Calculated properties

Calculations on Ag3AuTeSe in #146 with HSE06 yield an energy of mixing from Ag3AuSe2 and Ag3AuTe2 in the R32 structure of -1.239 meV/atom.